Simulation summary

Q: What does SCAN give for a (110)-oriented film of SrS (about 8 Å thick, with Sn for the outermost Sr)?
A: The calculated band gap E_g is 1.2 eV.

In the lab, Ti2O3 (R-3c) shows a formation enthalpy of -1521.6 kJ/mol (298 K).
Task: estimate the PBEsol result for corundum-type Ti2O3 [R-3c].
Answer: formation energy -3.0 eV per atom

Q: What does PBE give for the (001) surface plane of SrAg2Hg [Cmcm, No. 63] (7.5 Å film)?
A: The average nearest-neighbor distance is 2.937 Å, the film thickness t from the outermost nuclear positions is 6.240 Å and the min. internuclear distance is 2.773 Å.

Task: estimate the HSE06@PBE result for a neutral S vacancy (V_S) (site 2 of 3) in ordered WS1.5Te0.5 [P3m1, No. 156] (24-atom cell).
Answer: calculated largest eigenvalue gap in the neighborhood of the Fermi level 0.832 eV and calculated HOMO-LUMO gap 0.832 eV

Task: estimate the vdW-DF-C09 result for a Si-for-Ga substitution (Si_Ga) (site 3 of 5) in Ga5AlN6 [Cm, No. 8] (1 in 15) (remark: doubtful).
Answer: calculated largest eigenvalue gap in the neighborhood of the Fermi level 2.100 eV

Q: What does r²SCAN+D3(BJ) give for a Bi-for-Pt substitution (Bi_Pt) (site 2 of 2) in SnPtS2Se2 [P3m1, No. 156] (25% Bi) (remark: doubtful)?
A: The net magnetic moment of the simulation cell (spin only) is 0.274 μ_B and the maximum local spin moment is 0.076 μ_B.

Q: What does PBEsol give for a neutral C-on-Si antisite (C_Si) in Ti5Si3C [P6_3/mcm, No. 193] (36-atom cell)?
A: The electronic density of states near the Fermi level (within about 0.4 eV) is 0.550 states/eV per atom.

Task: estimate the optB86b-vdW result for a neutral Ge vacancy (V_Ge) (site 5 of 6) in ordered Si0.5Ge0.5 [Cm, No. 8] (36-atom cell, Ge-rich) (remark: doubtful: it includes the strain energy of another functional's geometry).
Answer: defect formation energy 3.0 eV

Task: estimate the MACE-MPA-0 (machine-learned potential) result for PdNi [P-3m1].
Answer: VRH shear modulus G 57.76 GPa, Young's modulus E in the Hill approximation 155.2 GPa, C11 258.0 GPa, C12 145.6 GPa, C13 106.0 GPa and C33 258.6 GPa

Q: What does PBE+D3(BJ) give for a sheet of TaRhTe4 [Pmn21] (2 layers) (remark: doubtful)?
A: The electronic density of states near the Fermi level (within about 0.2 eV) is 0.165 states/eV per atom.

Task: estimate the PBEsol result for the (100) surface plane of Cd2ZnSe3 [I-4m2, No. 119] (6.4 Å film) (remark: doubtful: it includes the strain energy of another functional's geometry).
Answer: surface energy per unit area 0.4 J m-2

Q: What does PBE give for the (11-20) surface plane of ordered In0.2Ga0.8Sb [R3m, No. 160] (6.7 Å film)?
A: The calculated band gap E_g is 0.2 eV.